DFT results

Q: What does HSE06 on r²SCAN geometries give for an O atom (bonded to 3 Ga; 3.84 Å from the defect) at an O vacancy holding two H (charge 0; as two H on metals; the missing O was bonded to 3 Ga; nearest metals Ga at 1.9 Å, Ga at 2.2 Å, Ga at 2.6 Å, Ga at 2.7 Å and Ga at 2.9 Å) in Ga2O3 in the amorphous phase (remark: such values missed their lab check; a learned potential made the glass)?
A: The nuclear quadrupole coupling constant C_Q of ¹⁷O is 5.55 MHz.

Q: What does HSE06 on r²SCAN geometries give for an O atom (bonded to 1 In, 1 Ga and 2 Zn; 2.78 Å from the defect) at an O vacancy holding one H (charge -1; as H on metal; the missing O was bonded to 1 In, 1 Ga and 1 Zn; nearest metals In at 1.6 Å, Zn at 1.9 Å, Ga at 2.1 Å, Ga at 3.1 Å and Ga at 3.3 Å) in amorphous In-Ga-Zn-O (In:Ga:Zn = 1:2:1) (remark: such values missed their lab check; a learned potential made the glass; it may ionize in a larger cell; metals trap two of the electrons, and in HSE06 such forms are almost never as stable as charge +1; includes a lasting rearrangement of the glass)?
A: The nuclear quadrupole coupling constant C_Q of ¹⁷O is 3.54 MHz.

Task: estimate the r2SCAN result for an O atom (bonded to 1 Ga and 2 Zn; 2.54 Å from the defect) at an O vacancy holding one H (charge -1; as H on metal; the missing O was bonded to 3 Ga; nearest metals Ga at 1.6 Å, Ga at 1.7 Å, Ga at 2.2 Å, Zn at 3.3 Å and Ga at 3.5 Å) in gallium zinc oxide (amorphous, 2 Ga per 1 Zn) (remark: such values missed their lab check; a learned potential made the glass; metals trap two of the electrons).
Answer: nuclear quadrupole coupling constant C_Q of ¹⁷O 5.53 MHz and quadrupole asymmetry parameter η 0.47

Task: estimate the HSE06 on r²SCAN geometries result for an O atom (bonded to 3 Ga; 3.41 Å from the defect) at interstitial H (charge -1; as a hydroxyl; nearest metals Ga at 2.3 Å, Zn at 2.6 Å, In at 2.7 Å, Ga at 2.7 Å and Ga at 3.0 Å) in amorphous In-Ga-Zn-O (In:Ga:Zn = 3:2:1) (remark: such values missed their lab check; a learned potential made the glass; it may ionize in a larger cell; metals trap two of the electrons, and in HSE06 such forms are almost never as stable as charge +1).
Answer: nuclear quadrupole coupling constant C_Q of ¹⁷O 5.80 MHz